gaseous ZnC19H37N3 in the saturated vapor over solid Zn2(C17H32N3)2(Et)2 (C17H32N3 has SMILES CCN(CC)C(=NC1CCCCC1)[N-]C1CCCCC1), molecular crystal, space group P-1; r2SCAN-D4//rev-vdW-DF2 (remark: the same calculation in rev-vdW-DF2 missed its lab check on differences between like compounds; melting and decomposition are ignored; this method overstates metal-organics' vapor pressures, on average over tenfold; a very soft mode may overstate the entropy and pressure); mole fraction at the temperature giving a vapor pressure of 1 Torr 0.98
gaseous ZrC10H27N3Si in the saturated vapor over solid Zr2(C6H15NSi)2(NMe2)4 (C6H15NSi has SMILES CC(C)(C)[Si](C)(C)[N-2]), molecular crystal, space group P21/c, Z = 2 in the primitive cell; rev-vdW-DF2 (remark: this method missed its lab check on differences between like compounds; melting and decomposition are ignored; this method overstates metal-organics' vapor pressures, on average over tenfold; this functional's sublimation energies depend on the pseudopotentials); mole fraction at the temperature giving a vapor pressure of 1 Torr 1.1e-21